Computed values

C14 Laves phase CaCd2; DFT (r2SCAN); interband ε_2 at 3 eV 4.9; interband ε_2 at 5 eV 4.2
SnTaS3 [Pnma]; r2SCAN+rVV10; interband ε_2 at 3 eV 5.3; interband ε_2 at 5 eV 11
Ba3Pt2Sn7 [Cmmm]; DFT (r2SCAN); interband ε_2 at 0.5 eV 53; interband ε_2 at 0.75 eV 35; interband ε_2 at 1 eV 33; interband ε_2 at 1.25 eV 27; interband ε_2 at 1.5 eV 25; interband ε_2 at 2 eV 17
Ag2CuGaSe4 [I-4]; DFT (r2SCAN); interband ε_2 at 3 eV 1.6; interband ε_2 at 5 eV 5.6
Ta2Nb2Pd [I4/mmm]; DFT (r2SCAN); interband ε_2 at 0.5 eV 118; interband ε_2 at 0.75 eV 65; interband ε_2 at 1 eV 64; interband ε_2 at 1.25 eV 49; interband ε_2 at 1.5 eV 37; interband ε_2 at 2 eV 29
ScCrAl5 [P4/mmm]; DFT (r2SCAN); interband ε_2 at 3 eV 14; interband ε_2 at 5 eV 9.8
SrPt2Zn2 [I4/mmm]; DFT (r2SCAN); interband ε_2 at 3 eV 12; interband ε_2 at 5 eV 4.9
Au6Ge2Sb [C2/m]; DFT (r2SCAN); interband ε_2 at 3 eV 7.2; interband ε_2 at 5 eV 5.0
ordered Ta2.5Nb2.5Mo [C2/m]; DFT (r2SCAN); interband ε_2 at 3 eV 20; interband ε_2 at 5 eV 19
HfNb2Zn [P4/mmm]; DFT (r2SCAN); interband ε_2 at 0.5 eV 96; interband ε_2 at 0.75 eV 79; interband ε_2 at 1 eV 49; interband ε_2 at 1.25 eV 33; interband ε_2 at 1.5 eV 29; interband ε_2 at 2 eV 25
Sc3Ir2CuAl3 [P-62m]; DFT (r2SCAN); interband ε_2 at 3 eV 14; interband ε_2 at 5 eV 6.8
Sc2RuGe [P4/mmm]; DFT (r2SCAN); interband ε_2 at 3 eV 15; interband ε_2 at 5 eV 9.6